First-principles data

1. HfI₄ adsorbed on the α-cristobalite SiO₂ (101) surface with 2.4 OSiMe3 nm⁻² and 2.4 OH nm⁻², molecularly adsorbed at 0.61 per nm²: HSE06-D3//r2SCAN+rVV10 (remark: not checked against measurements; distant slab atoms move, so it may depend on the cell's size; one of several forms of this termination) energy of adsorption, negative when adsorption is favorable -0.83 eV